Simulation summary

Rh-on-Rh(111) thermal ALD with the Rh(C2H4)2(acac) half-cycle followed by the H2O2 half-cycle, doses: 10 Pa for 2 s then 100 Pa for 10 s, with 5 s purges, acac: acetylacetonate by a mean-field microkinetic model on RPBE//rev-vdW-DF2 (worse than guessing on published processes) (remark: this model missed its lab check; the model has no sink for the precursor's carbon, so any that stays limits growth; no growth of Rh, with solid RhO2 favoured; that may be false, as this functional puts deposition too far uphill) → net Rh growth per cycle (200 °C) 0.00 atoms/nm², net Rh growth per cycle (300 °C) 0.00 atoms/nm²